Simulation summary

wurtzite AlN [P63mc], Sc on Al's site next to a vacancy of N, charge +2, spin 1/2, about Cs symmetry, nucleus: Al with 4 N at 1.88 to 1.93 Å, 5.36 Å from the atom with the most spin, mean of 2 alike by HSE06 hybrid DFT (remark: rough, as it's sensitive to the k-mesh; the isotropic part lacks core polarization) => aluminum-27 A-tensor principal value closest to zero 11.4 MHz, principal ²⁷Al hyperfine coupling of second-largest magnitude 11.6 MHz, principal ²⁷Al hyperfine coupling of largest magnitude 13.6 MHz